compound  space group  case  method  remark  surface formation energy [J/m2]
LiHoSe2  R-3m  (11-20) surface, 4.0 Å film  PET-OMat-S+D3(BJ) (machine-learned potential)  -  0.82
BaAuO2 (11-20)  No. 166  4.2 Å film  PBEsol  -  0.37
SrCoNi2  R-3m  (11-20) surface, 8.0 Å film  PBEsol  -  1.52
InGaP2 (11-20)  No. 156  6.0 Å film  rev-vdW-DF2  doubtful: it includes the strain energy of another functional's geometry  0.74